First-principles data

## SrGd2ZnSe5 [I4/mcm]
PBE+U results
magnetic moment per atom: 0.00 Bohr magnetons per atom

## MgCr2Nb2O9 [Cmc21]
r²SCAN results
magnetic moment per atom: 0.43 Bohr magnetons per atom

## GdBrCl2 [Pm, no. 6], with the lattice vectors of LaBrCl2
PBEsol results
magnetic moment per atom: 1.75 Bohr magnetons per atom

## SrCa4Fe2O8 [I4/mmm]
r²SCAN results
magnetic moment per atom: 0.00 Bohr magnetons per atom

## Mn4Al11 [P-1, no. 2], (100) plane strained biaxially by +3.6%
LDA results
remark: doubtful
magnetic moment per atom: 0.19 Bohr magnetons per atom

## Mn3GaN [Pm-3m, no. 221], (001) plane strained biaxially by +0.8%
PBEsol results
magnetic moment per atom: 0.58 Bohr magnetons per atom

## CoNiO4, 2D form
LDA results
magnetic moment per atom: 0.16 Bohr magnetons per atom

## Fe3NiB4 [Imm2, no. 44], (010) plane strained biaxially by +2.4%, remaining dimensions unchanged
PBEsol results
magnetic moment per atom: 0.44 Bohr magnetons per atom

## cubic perovskite KNiF3 [Pm-3m, no. 221], (001) plane strained biaxially by -0.75%
r²SCAN results
remark: not the ground state
magnetic moment per atom: 0.40 Bohr magnetons per atom

## L12 Fe3Al [Pm-3m, no. 221]
vdW-DF results
magnetic moment per atom: 1.74 Bohr magnetons per atom
experimental value: Fe3Al (Fm-3m): saturation moment per atom 1.3 μB

## LuGdIn2 [Fm-3m, no. 225]
PBE+U results
magnetic moment per atom: 1.83 Bohr magnetons per atom

## FePtNi2 [Pmma, no. 51], (100) plane strained biaxially by +3%, remaining dimensions unchanged
LAK results
magnetic moment per atom: 1.35 Bohr magnetons per atom

## CoAuCu [P3m1, no. 156], under 5 GPa
PW91 results
magnetic moment per atom: 0.00 Bohr magnetons per atom

## CoMnFeSn2 [Pbcm, no. 57]
PBE results
magnetic moment per atom: 0.00 Bohr magnetons per atom

## RhCo3 [Pm-3m]
revPBE results
magnetic moment per atom: 1.52 Bohr magnetons per atom

## NiFeO3 [R32, no. 155]
r²SCAN results
magnetic moment per atom: 0.00 Bohr magnetons per atom